First-principles data

When ZrCrAlC (space group #187) is calculated with HSE06 hybrid DFT, the net magnetization is 0.44 μB per atom.
When the (100) surface of BaSrCdPBi (space group Cmc21) (4.6 Å film) is calculated with HSE06 hybrid DFT, the IP is 3.46 eV.